{"compound": "silver gallium selenide", "space_group": "R-3m, #166", "measured": "AgGaSe2 (I-42d): formation enthalpy = -239.4 kJ/mol (298 K, EMF)", "method": "r²SCAN+D3(BJ)", "enthalpy of formation [eV atom⁻¹]": -0.38}
{"compound": "MgZn5SSe5", "space_group": "Cm", "method": "DFT-PBEsol", "enthalpy of formation [eV atom⁻¹]": -0.65}
{"compound": "Sr4NiAu", "space_group": "P4/mmm, #123", "method": "rev-vdW-DF2", "enthalpy of formation [eV atom⁻¹]": -0.24}
{"compound": "barium gallate", "space_group": "C2, #5", "method": "DFT-PBEsol", "enthalpy of formation [eV atom⁻¹]": -2.27}
{"compound": "Pb3SnS4", "space_group": "R-3m, #166", "method": "DFT (LDA)", "enthalpy of formation [eV atom⁻¹]": -0.69}
{"compound": "Pb3Be2S5", "space_group": "R-3m, #166", "method": "DFT-HSE06", "remark": "doubtful: it includes the strain energy of another functional's geometry", "enthalpy of formation [eV atom⁻¹]": -0.38}
{"compound": "TiAuZnSn", "space_group": "Pmmm, #47", "method": "r²SCAN+SOC", "enthalpy of formation [eV atom⁻¹]": -0.29}
{"compound": "Cd4Zn2STe5", "space_group": "P3m1, #156", "method": "DFT (LDA)", "enthalpy of formation [eV atom⁻¹]": -0.38}
{"compound": "Ag2ZnGeS3Se", "space_group": "Cm", "method": "DFT-HSE06", "enthalpy of formation [eV atom⁻¹]": -0.45}
{"compound": "AgInSn", "space_group": "P6_3mc, #186", "method": "DFT-PBEsol", "enthalpy of formation [eV atom⁻¹]": 0.02}
{"compound": "Ca2Pt5AuAl4", "space_group": "Cmmm", "method": "DFT-r2SCAN", "enthalpy of formation [eV atom⁻¹]": -1.03}
{"compound": "YAgSe2", "space_group": "P-42_1m, #113", "method": "PET-MAD-S 1.6 (machine-learned potential)", "enthalpy of formation [eV atom⁻¹]": -1.45}
{"compound": "Sc2In2O", "space_group": "R-3m", "method": "MACE-MPA-0 (machine-learned potential)", "enthalpy of formation [eV atom⁻¹]": -1.35}
{"compound": "InGa4AlP6", "space_group": "P3m1", "method": "DFT-PBEsol", "enthalpy of formation [eV atom⁻¹]": -0.39}
{"compound": "NaMgP", "space_group": "R-3m, #166", "method": "DFT-PBEsol", "enthalpy of formation [eV atom⁻¹]": -0.59}
{"compound": "Zr2CoRh", "space_group": "P4/mmm, #123", "method": "LAK", "remark": "doubtful: it includes the strain energy of another functional's geometry", "enthalpy of formation [eV atom⁻¹]": -0.54}
{"compound": "MnNi4Ga3", "space_group": "R-3m, #166", "method": "DFT-r2SCAN", "enthalpy of formation [eV atom⁻¹]": -0.37}
{"compound": "ScSb3Se6", "space_group": "R3m", "method": "r²SCAN+D3(BJ)", "enthalpy of formation [eV atom⁻¹]": -0.68}
{"compound": "ReNi5", "space_group": "P-62m", "method": "DFT-HSE06", "enthalpy of formation [eV atom⁻¹]": 0.20}
{"compound": "LiAg2Ga3O6", "space_group": "C2/m, #12", "method": "optB88-vdW", "remark": "doubtful: it includes the strain energy of another functional's geometry", "enthalpy of formation [eV atom⁻¹]": -1.62}
{"compound": "Au2As", "space_group": "Fm-3m, #225", "method": "MACE-MPA-0 (machine-learned potential)", "enthalpy of formation [eV atom⁻¹]": 0.16}
{"compound": "YPtAs", "space_group": "P-6m2, #187", "method": "DFT-HSE06", "remark": "doubtful: it includes the strain energy of another functional's geometry", "enthalpy of formation [eV atom⁻¹]": -1.45}
{"compound": "Co2Zn2Si", "space_group": "P-3m1, #164", "method": "DFT-HSE06", "enthalpy of formation [eV atom⁻¹]": 0.09}
{"compound": "CsKPdH2", "space_group": "I4mm, #107", "method": "DFT-PBEsol", "enthalpy of formation [eV atom⁻¹]": -0.23}